Computed values

diffusion of the Ta vacancy along the (10-13) twin boundary in WC-type TaN
functional: PBEsol
remark: not checked against measurements
segregation energy from the same defect in bulk TaN (negative if bound): -1.32 eV